Crystal & System & Functional & Remark & Infrared intensity (per cell, summed over both in-plane directions) [km/mol] \\
\hline
α-cristobalite SiO$_{2}$(101) slab bearing 4.9 single silanols (≡Si-OH) per square nanometer of surface & band of the bend of SiH bonded to two N and O (the higher in wavenumber of 2 such; one mode per cell) at the reacting site after the step O-SiMe3* + SiH(NMe2)3 → O-SiH(NMe2)2* + SiMe3(NMe2) (earlier: SiMe3(NMe2) binds at O-H and loses NMe2 as HNMe2), 1.6 nm² cell & DFT-PBEsol & not checked against measurements; the product may have lower forms; rough, from few k-points & 280 \\